Calculated properties

(101) tetragonal Al2SnTe surface in No. 122, terminated by a half-occupied layer of Al, with Te beneath, from the bulk band edges
functional: r²SCAN+rVV10
IP: 4.79 eV

(110) cubic ZnBe3Te4 surface in No. 215, Be2Te2-terminated, with ZnBeTe2 beneath, from the bulk band edges
functional: HSE06
IP: 5.70 eV

GeTe in Pnma, (001) surface, ending in Ge over 2 Te, from the bulk band edges
functional: HSE06
IP: 4.43 eV

(010) orthorhombic Bi3GaS6 surface in No. 36, terminated by 2 S, with S beneath, from the bulk band edges
functional: r²SCAN+rVV10
IP: 6.55 eV

(11-23) rhombohedral CaZn3(CO3)4 surface in No. 155, terminated by O (out of 3 O), with a half-occupied layer of Zn, C, 2 O, a half-occupied layer of O, O, ZnC (out of ZnC2), 3 O, a half-occupied layer of O and C beneath, from the bulk band edges
functional: r²SCAN
IP: 7.08 eV

(110) cubic Cd3ZnTe4 surface in No. 215, Te-terminated, with 2 Cd beneath, from the bulk band edges
functional: r²SCAN+rVV10
IP: 5.47 eV

Mg6GeO8 in Fm-3m, (100) surface, ending in O over Mg4O2, from the bulk band edges
functional: HSE06
IP: 6.69 eV

Sb2AsS2 in C2/m, (20-1) surface, ending in Sb over SbAsS, from the bulk band edges
functional: HSE06
IP: 4.46 eV

(101) monoclinic As2SeS2 surface in No. 14, terminated by a half-occupied layer of As2S2, with AsSeS beneath, from the bulk band edges
functional: HSE06
IP: 5.88 eV

(001) beta-Li2TiO3 surface in No. 15, terminated by a half-occupied layer of Li, with 3 O beneath, from the bulk band edges
functional: r²SCAN
IP: 4.28 eV

(10-1) monoclinic Sn5Se4 surface in No. 14, Se-terminated, with Sn and Sn beneath, from the bulk band edges
functional: HSE06
IP: 5.23 eV

(105) tetragonal Cu2CdSiS4 surface in No. 121, Cu-terminated, with S and Cd beneath, from the bulk band edges
functional: r²SCAN
IP: 5.21 eV

(010) orthorhombic Rb2ZnH4 surface in No. 62, H-terminated, with Rb2ZnH2 beneath, from the bulk band edges
functional: r²SCAN
IP: 5.19 eV

(001) monoclinic Ba2FeO4 surface in No. 14, Ba-terminated, with O beneath, from the bulk band edges
functional: r²SCAN+U
IP: 3.70 eV

(001) orthorhombic Sm(SeO3)Cl surface in No. 62, OCl-terminated, with Se beneath, from the bulk band edges
functional: r²SCAN
remark: 4f levels left out
IP: 7.65 eV

(001) monoclinic RbSb2 surface in No. 12, Sb-terminated, with Rb beneath, from the bulk band edges
functional: r²SCAN+rVV10
IP: 3.43 eV